intermetallic LaPd2Al10 in Fmmm; r2SCAN; electron occupation of the 5d subshell per lanthanum atom: 2.5; centroid of the occupied La 5d PDOS (E_F = 0): -2.75 eV; electron occupation of the 4f subshell per lanthanum atom: 0.2; centroid of the occupied La 4f PDOS (E_F = 0): -1.34 eV; electron occupation of the 4d subshell per palladium atom: 9.3; centroid of the occupied Pd 4d PDOS (E_F = 0): -4.37 eV